We ran r2SCAN+rVV10 on a coherent periodic TiO<sub>2</sub>/ZrO<sub>2</sub> multilayer in the anatase structure with (001)-oriented layers (1/1 cation-layer sequence, zero stress, sp. gr. C2) (remark: not checked against measurements) and found that its mean zirconium–ligand distance is 2.068 Å, its shortest bond distance involving zirconium is 2.034 Å, its effective coordination number (ECN) of zirconium is 5.8, its maximum displacement d<sub>max</sub> of Zr from its ideal site is 0.03 Å, its mean titanium–ligand distance is 1.952 Å and its shortest bond distance involving titanium is 1.872 Å.
We ran r2SCAN meta-GGA on a S substitutional on C in 4H-SiC (C(h) site, total magnetization 0 μ_B (q = +2) and 1 μ_B (q = +1)) and found that its mass-weighted lattice relaxation ΔQ between the +2 and +1 charge states is 1.26 amu^½ Å and its peak atomic displacement for the +2/+1 charge-state pair is 0.20 Å.
We ran DD-PBE0 on HSE06 geometries on a complex of the O self-interstitial and a C substitutional on Al in alpha-Al<sub>2</sub>O<sub>3</sub> (charge 0, spin 1/2, about C1 symmetry, nucleus: O with 1 C at 1.32 Å and 2 Al at 1.93 to 1.98 Å, 3.45 Å from the atom with the most spin) (remark: this charge is never the stable one; the sign means little, as η is near 1) and found that its quadrupolar coupling constant χ of oxygen-17 is 8.20 MHz.
We ran r2SCAN meta-GGA on Co solute at the fcc Rh Σ5 (001) twist boundary (dopant on Rh site, 2.77 dopant atoms/nm²) and found that its minimum Co-Rh distance is 2.62 Å, its Co solute Bader net charge is 0.48 e, its expansion normal to the boundary relative to the clean boundary is -0.05 Å and its moment on the Co solute atom is 2.14 Bohr magnetons.
When the aqueous equilibrium C4H6O4 ⇌ C4H5O4⁻ + H⁺ (ligand, in any protonation state: succinate) is calculated with r2SCAN-D4/SMD//B3LYP-D4 with 12 explicit outer waters (remark: the method's mean absolute error on like measurements is 2.0 log units), the pKa (25 °C) is 3.8.
We ran rev-vdW-DF2 on atomic O on the ferromagnetic Ni(111) surface (most favorable site, 2.1 O atoms nm⁻²) (remark: this method missed its lab check on pure metals) and found that its binding energy of O on the surface with respect to gaseous H<sub>2</sub>O − H<sub>2</sub> (negative when exothermic) is -0.11 eV.
We ran DD-r2SCAN on interstitial O next to interstitial O in bixbyite In2O3 in Ia-3 (in its lowest form at each charge) (remark: the pair may not be bound; not checked against measurements) and found that its (2+/+) charge transition level above the VBM is 0.94 eV, its d(E<sub>T</sub> − E<sub>V</sub>)/dp, +2/+1 level is 0 meV/GPa and its pressure coefficient of the depth of the (+2/+1) charge transition level below the conduction band edge is 36 meV/GPa.
When a C atom (in C2H8AlHfO3; bonded to 3 H and Al; one of 2 alike) of the adsorbed product of the step Hf-O-H* + AlMe3 → Hf-O-AlMe2* + CH4 (earlier: HfCl4 binds at O-H and loses Cl as HCl, then H2O replaces the grafted group's Cl with OH, releasing HCl (three times)) on α-cristobalite SiO2(101) with 4.9 single silanols per nm² (coverage 0.61 per nm²) is calculated with PBEsol ΔSCF on r2SCAN+rVV10 geometries (remark: not checked against measurements; the product may have lower forms), the C 1s core-electron binding energy shift (ΔCEBE) relative to C attached to 3 H and Al in an isolated Al(CH3)3 molecule is -0.45 eV.